Task: estimate the DFT (PBEsol) result for a (010) thin film of ordered ThSi₀.₅Ge₀.₅ (approximately 12 Å thick, indexed in the ordered unit cell, with Zr on the outermost Th sites).
Answer: average distance from each atom to its closest neighbor 2.790 Å, geometric thickness (center to center of the outermost atoms) 10.09 Å and nearest-neighbour separation between a substitutional atom and the host film 2.658 Å

Q: What does DFT (PBE) give for the (112̄0) surface of Al₄P₂S₃ (space group P6̄m2) (11.3 Å thick)?
A: The average distance from each atom to its closest neighbor is 2.295 Å, the slab thickness between the outermost nuclei is 11.22 Å and the shortest interatomic distance is 2.183 Å.

Task: estimate the PBE+D3(BJ) result for a 2D sheet of ordered W₀.₇₅Mo₀.₂₅S₁.₅Se₀.₅ (space group Cm) (number of layers: 2).
Answer: average distance from each atom to its closest neighbor 2.425 Å, geometric thickness (center to center of the outermost atoms) 9.460 Å and mean layer spacing 6.150 Å

Q: What does PBE+D3(BJ) give for a sheet of YOI (space group P4/nmm) (2 layers)?
A: The average distance from each atom to its closest neighbor is 2.614 Å, the geometric thickness (center to center of the outermost atoms) is 15.13 Å and the mean layer spacing is 9.132 Å.

Q: What does DFT (PBE) give for the (0 0 1) surface of CrB-type BNi (8.9 Å thick)?
A: The average distance from each atom to its closest neighbor is 1.938 Å, the slab thickness between the outermost nuclei is 7.341 Å and the shortest interatomic distance is 1.784 Å.

Q: What does PBE+D3(BJ) give for a 2D sheet of CuO₄Sn₃ (space group Pmm2) (number of layers: 2)?
A: The average distance from each atom to its closest neighbor is 2.073 Å, the geometric thickness (center to center of the outermost atoms) is 7.147 Å and the mean layer spacing is 4.731 Å.

Task: estimate the DFT (PBEsol) result for the (0 1 0) surface of InSn (space group C2/m) (8.2 Å thick).
Answer: average distance from each atom to its closest neighbor 3.172 Å, slab thickness between the outermost nuclei 6.438 Å and shortest interatomic distance 3.048 Å

Task: estimate the DFT (PBEsol) result for the (001) surface of LiAgF4 (space group P21/c) (8.1 Å film).
Answer: average distance from each atom to its closest neighbor 1.856 Å, slab thickness between the outermost nuclei 7.256 Å and shortest interatomic distance 1.789 Å

Task: estimate the DFT (PBE) result for the (0 1 0) surface of CoSiV (space group Pnma) (3.6 Å thick).
Answer: average distance from each atom to its closest neighbor 2.249 Å, slab thickness between the outermost nuclei 2.370 Å and shortest interatomic distance 2.218 Å

Q: What does r2SCAN+rVV10 give for a sheet of TlI (space group Cmcm) (1 layer)?
A: The average distance from each atom to its closest neighbor is 3.278 Å, the geometric thickness (center to center of the outermost atoms) is 3.529 Å and the lattice parameter along the a axis is 4.909 Å.

Q: What does DFT (PBE) give for the (112̄0) surface of CoFe (space group R3̄m) (6.3 Å thick)?
A: The average distance from each atom to its closest neighbor is 2.428 Å, the slab thickness between the outermost nuclei is 5.028 Å and the shortest interatomic distance is 2.362 Å.

Q: What does DFT (PBE) give for the (112̄0) surface of Be₂NbSi₂Y (space group P3̄m1) (3.7 Å thick)?
A: The average distance from each atom to its closest neighbor is 2.364 Å, the slab thickness between the outermost nuclei is 2.015 Å and the shortest interatomic distance is 2.213 Å.